Calculated properties

We ran r2SCAN on MgPb2Bi2 (P-3m1) and found that its bulk modulus B_0 is 28 GPa.

We ran r2SCAN on SiC₂ (P4₂/mmc) and found that its heat of formation is 0.39 eV/atom.

When Cu₂ZnSiSe₂S₂ (C2) is calculated with AMSET without the carriers' screening of phonons (r2SCAN's bands fitted to HSE06's, with spin-orbit coupling), the fraction of hole scattering due to polar phonons in the pure crystal at 600 K is 97 %, the ratio of the maximum p-type power factor along the best axis to the worst-axis power factor at the same carrier concentration (AMSET, 600 K) is 1.5, the (S²σ)_max for hole doping along the highest-PF axis (AMSET, T = 600 K) is 23.8 μW/(cm K²), the σ (p = 10¹⁹ cm⁻³, 600 K, AMSET) is 19 S/cm and the AMSET-calculated mobility at 600 K for a hole concentration of 10¹⁹ cm⁻³ is 12 cm²/Vs.

We ran r2SCAN+rVV10 on Sb₂Se₃ (C2/m) and found that its shear modulus is 18 GPa and its elastic modulus (E) is 45 GPa.

We ran HSE06 on CaO₂ (C2/c) and found that its calculated minimum direct energy gap is 5.33 eV.

We ran r2SCAN, harmonic on NiMn5N5 (C2/m) and found that its maximum phonon energy ħω_max (r²SCAN) is 580 cm⁻¹, its ω_min at cell-doubling q-points (r2SCAN, negative if imaginary) is 99 cm⁻¹, its r2SCAN first phonon gap ω_top/ω_bottom (no gap = 1) is 1 and its C_V per unit volume at 298 K (r²SCAN, harmonic) is 3.48 MJ/(m³·K).

When NaGeN (P6₃mc) is calculated with r2SCAN, the calculated density is 4.23 g/cm³.

We ran r2SCAN+rVV10 on W₂Se₃S (P3m1) and found that its atomic volume is 20.0 A^3/atom.

We ran Boltzmann equation in r2SCAN on Ba₅Ga₆O₁₄ (Cmc2₁) and found that its proportion of κ_L due to wave-like phonon tunnelling at room temperature (Boltzmann equation, r2SCAN) is 23.04 % and its average phonon linewidth-to-frequency ratio at room temperature from the Boltzmann transport equation with r2SCAN is 2.53 %.

When hexagonal antiperovskite Ba₃BiN is calculated with r2SCAN+rVV10, the atomic volume is 33.5 A^3/atom.

When RbBaBiInO6 (F-43m) is calculated with r2SCAN, the transport spin polarisation P_t (negative for minority spin) is -99 %, the smallest principal plasma frequency is 1.28 eV, the ω_p (maximum over directions) is 1.28 eV, the ρλ is 45.9 10⁻¹⁶ Ω m², the ρ_0λ along the optimal transport axis is 45.9 10⁻¹⁶ Ω m² and the ρλ along the worst axis is 45.9 10⁻¹⁶ Ω m².

When NbMnCo₂ (Fm3̄m) is calculated with r2SCAN, the max. atomic moment is 3.57 μB, the magnetization is 1.33 T, the magnitude of the spin polarization at the Fermi level is 87 % and the energy gain of the FM state over the most stable alternative spin configuration is 100 meV per magnetic atom.

When AgBiS₂ (P3₁21) is calculated with HSE06, the calculated minimum direct energy gap is 1.91 eV.

When Ti4SiP3 (P-6m2) is calculated with PBEsol, the magnetic moment is 0.00 Bohr magnetons per atom.

We ran perturbation theory (r2SCAN) on ZnRh₂Se₄ (Fd3̄m) (temperature: 600, bands: hse06, carriers: electrons, doping: 19) and found that its clamped-ion permittivity ε_∞ used for AMSET transport calculations is 14.4.

We ran r2SCAN+U on CaCrP₂O₇ (P2₁/c) and found that its shear modulus is 40 GPa and its elastic modulus (E) is 102 GPa.